Crystal  Space group  Case  Theory  Result  experimental value
monoclinic Pb6SSe5  C2/m  -  SCAN+rVV10  computed band gap 0.51 eV  -
tetragonal AlAs  P4_2/mnm  -1.2% uniaxial strain along [110]  PBEsol+D3(BJ)  computed smallest direct gap 1.415 eV  unstrained AlAs (phase not stated): smallest direct gap 3.13 eV (4 K)